First-principles data

Calculations on the (11-20) ordered Ba₀.₅Sr₀.₅Cl₂ surface (R-3m) (5.0 Å film) with PBEsol+D3(BJ) (remark: doubtful: it includes the strain energy of another functional's geometry) yield a surface energy of 0.42 J/m².